Computed values

Task: estimate the RPBE//rev-vdW-DF2 result for the elementary step *N2H4 → 2 *NH2 on Mo(321) in the presence of 3.0 preadsorbed (CH3)3CN species per nm² (supercell area of 1.67 nm²) (remark: the layer has a lower arrangement that the search missed; the layer rearranges into a higher form than its reference, and a lower one may exist; the search may have missed a lower arrangement of the layer; any barrier to entering the layer is left out).
Answer: energy of the transition state relative to the gas-phase reactant -0.09 eV

Q: What does rev-vdW-DF2 give for the reaction Ru(CO)4* → Ru(CO)3* + CO* on Ru/Si-terminated CsCl-type RuSi(110) precovered with 10.3 H per nm² (0.97 nm² cell) (remark: this method missed its lab check on clean surfaces' barriers; the layer rearranges into a higher form than its reference, and a lower one may exist; only an estimate, as no saddle converged)?
A: The energy of the transition state relative to the gas-phase reactant is -2.78 eV.

Task: estimate the RPBE//rev-vdW-DF2 result for the reaction NiCp2* → Ni(Cp)* + (Cp)* on Ni/Si-terminated NiSi(111) precovered with 5.2 Cl per nm² (supercell area of 1.54 nm²) (remark: the layer rearranges into a higher form than its reference, and a lower one may exist; the search may have missed a lower arrangement of the layer; any barrier to entering the layer is left out; DFT didn't follow the whole path).
Answer: energy of the transition state relative to the gas-phase reactant 2.84 eV

Task: estimate the optB88-vdW//rev-vdW-DF2 result for the reaction Ru(cymene)(chd)* → Ru(cyclo[C(C(CH3)2)CHCHC(CH3)CHCH])(chd)* + H* on Ru(0001) precovered with 5.0 O per nm² (1.59 nm² cell, chd: 1,3-cyclohexadiene, cymene: p-cymene) (remark: the same calculation in rev-vdW-DF2 missed its lab check on clean surfaces' barriers; any barrier to entering the layer is left out).
Answer: energy of the transition state relative to the gas-phase reactant -0.88 eV

Task: estimate the rev-vdW-DF2 result for AlH(CH3)2* decomposition to Al(CH3)2* + H* over Al/Ir-terminated IrAl(110) with 15.6 atoms/nm² of predeposited iridium (supercell area of 1.02 nm²) (remark: this method missed its lab check on clean surfaces' barriers).
Answer: energy of the transition state relative to the gas-phase reactant -2.92 eV

Q: What does RPBE//rev-vdW-DF2 give for the reaction AlH3(N(CH3)3)* → AlH2(N(CH3)3)* + H* on Al/Ni-terminated NiAl(110) precovered with 3.0 (EtCp) per nm² (supercell area of 1.64 nm²) (remark: any barrier to entering the layer is left out)?
A: The energy of the transition state relative to the gas-phase reactant is -0.04 eV.

Q: What does r2SCAN+rVV10//rev-vdW-DF2 give for the reaction SiH3CH3* → SiH2CH3* + H* on Si-terminated C54-TiSi2(111) precovered with 8.8 Br per nm² (1.36 nm² cell) (remark: the same calculation in rev-vdW-DF2 missed its lab check on clean surfaces' barriers; the layer has a lower arrangement that the search missed; the surface itself rearranges; the search may have missed a lower arrangement of the layer; may include a further rebuilding of the surface; the layer is metastable)?
A: The energy of the transition state relative to the gas-phase reactant is 0.79 eV.

Task: estimate the RPBE//rev-vdW-DF2 result for SiH2Cl2* → SiHCl2* + H* on CoSi2(111), Si-terminated, 3.4 acac nm⁻² precoverage (1.49 nm² cell, acac: acetylacetonate) (remark: the layer has a lower arrangement that the search missed; the surface itself rearranges; counts from the reactant's rearranged layer; the top may be too high, as its layer is in a higher form than the reactant's).
Answer: energy of the transition state relative to the gas-phase reactant 2.35 eV

Q: What does rev-vdW-DF2 give for the reaction TiCpCl3* → Ti(cyclo[CCHCHCHCH])Cl3* + H* on Al-terminated Al3Ti(110) precovered with 8.6 Cl per nm² (supercell area of 1.4 nm²) (remark: this method missed its lab check on clean surfaces' barriers; the surface itself rearranges; the layer rearranges into a higher form than its reference, and a lower one may exist; may include a further rebuilding of the surface; the layer is metastable)?
A: The energy of the transition state relative to the gas-phase reactant is 1.52 eV.

Q: What does rev-vdW-DF2 give for the reaction Al(C2H5)2(Cp)* → Al(C2H5)(Cp)* + C2H5* on Al/Cu-terminated η2-CuAl(001) (axes b < c < a) (remark: this method missed its lab check)?
A: The energy of the transition state relative to the gas-phase reactant is -1.38 eV.

Task: estimate the r2SCAN+rVV10//rev-vdW-DF2 result for the reaction CH3CH2OH* → CH3CH2O* + H* on Rh(111) precovered with 1.9 (Cp) per nm² (1.57 nm² cell) (remark: the same calculation in rev-vdW-DF2 missed its lab check on clean surfaces' barriers; any barrier to entering the layer is left out; the slab's lower magnetic state isn't used).
Answer: energy of the transition state relative to the gas-phase reactant -0.14 eV

Task: estimate the RPBE//rev-vdW-DF2 result for the reaction Cu(P(CH3)3)(Cp)* → Cu(cyclo[CCHCHCHCH])(P(CH3)3)* + H* on Al-terminated θ-CuAl2(001) precovered with 21.9 Cu per nm² (supercell area of 1.83 nm²) (remark: the layer has a lower arrangement that the search missed; the surface itself rearranges; the layer is metastable).
Answer: energy of the transition state relative to the gas-phase reactant 0.74 eV and energy of the transition state less that on the clean surface, both relative to the gas 0.22 eV

Q: What does r2SCAN+rVV10//rev-vdW-DF2 give for the reaction Ir(acac)(CO)2* → Ir(CO)2* + acac* on Ir(211) precovered with 1.6 acac per nm² (1.82 nm² cell, acac: acetylacetonate) (remark: the same calculation in rev-vdW-DF2 missed its lab check on clean surfaces' barriers; the layer has a lower arrangement that the search missed; the barrier may be too high, as the path starts above the reactants' lowest state; the layer rearranges into a higher form than its reference, and a lower one may exist; the search may have missed a lower arrangement of the layer)?
A: The energy of the transition state relative to the gas-phase reactant is -3.74 eV and the energy of the transition state less that on the clean surface, both relative to the gas is 1.25 eV.

Q: What does r2SCAN+rVV10//rev-vdW-DF2 give for the reaction SiH2I2* → SiHI2* + H* on Ni-terminated δ-Ni2Si(100) (axes b < a < c) precovered with 22.9 Ni per nm² (1.05 nm² cell) (remark: the same calculation in rev-vdW-DF2 missed its lab check on clean surfaces' barriers; may include the slab's own magnetism; the saddle is mainly another motion than the bond's breaking; further bonds break past the saddle)?
A: The energy of the transition state relative to the gas-phase reactant is -1.51 eV.

Q: What does rev-vdW-DF2 give for the reaction SiH2I2* → SiHI2* + H* on Si-terminated NbSi2(10-12) precovered with 3.9 N(CH3)2 per nm² (1.53 nm² cell) (remark: this method missed its lab check on clean surfaces' barriers; the surface itself rearranges; the layer rearranges into a higher form than its reference, and a lower one may exist; any barrier to entering the layer is left out; only an estimate, as no saddle converged)?
A: The energy of the transition state relative to the gas-phase reactant is 0.16 eV.

Task: estimate the r2SCAN+rVV10//rev-vdW-DF2 result for the reaction TiCpCl3* → Ti(cyclo[CCHCHCHCH])Cl3* + H* on Al-terminated γ-TiAl(110) precovered with 7.3 CH3 per nm² (1.37 nm² cell) (remark: the same calculation in rev-vdW-DF2 missed its lab check on clean surfaces' barriers; the barrier may be too high, as the path starts above the reactants' lowest state; the surface itself rearranges; counts from the reactant's rearranged layer; the top may be too high, as its layer is in a higher form than the reactant's; a lower path, on which other bonds change too, may exist; the slab's lower magnetic state isn't used).
Answer: energy of the transition state relative to the gas-phase reactant 1.63 eV and energy of the transition state less that on the clean surface, both relative to the gas 1.50 eV